DFT-r2SCAN run on Mg2ZnO3 in Cmc21 finished: average Bader charge of Mg = 1.73 e, average Bader charge of Zn = 1.25 e, average Bader charge of O = -1.57 e
DFT-r2SCAN run on Cu3 O4 S4 Y4 in No. 121 finished: optical reflectivity R at 450 nm = 19 %, optical reflectivity R at 550 nm = 15 %, optical reflectivity R at 633 nm = 19 %, optical reflectivity R at 650 nm = 19 %
r2SCAN+U run on SrV(AsO4)2 in C2/m finished: electron effective mass at 2° from the a axis = 5.0 m_0, electron effective mass along [010] = 7.3 m_0, m_e* at 2° from the ab-plane normal = 39 m_0
DFT-r2SCAN run on Ca3 Li1 O6 Ru1 in No. 167, Ru-99 Moessbauer spectrometry finished: Ru isomer shift δ (vs. Ru metal) = 0.12 mm/s, nuclear quadrupole coupling constant of ruthenium = -0.03 mm/s, zz component of the Ru electric-field-gradient tensor in its principal axis system = -0.34 ×10²¹ V/m², asymmetry parameter η of the Ru EFG tensor = 0.00
DFT-r2SCAN run on Ga6 Mg5 in No. 65 finished: spectral position of the reflectivity minimum = 520 nm, reflectivity at the dip wavelength = 59 %
DFT-r2SCAN run on Mn1 Se8 V4 in No. 216 finished: compression modulus = 61 GPa
DFT-r2SCAN run on Cd1 Mg2 O6 Pu1 in No. 146 finished: m(Pu) = 2.10 μB
DFT-r2SCAN run on Co3 La1 in No. 59 finished: partial DOS of La 5d states at E_F per eV and La atom = 0.55, partial DOS of La 4f states at E_F per eV and La atom = 0.046, partial DOS of Co 3d states at E_F per eV and Co atom = 0.46